According to PBEsol, Nb6SnPb (No. 200) (remark: doubtful: the cell and its end members may not have kept one structure) has an energy of mixing from Nb3Sn and Nb3Pb in the Pm-3n structure of -0.706 meV/atom.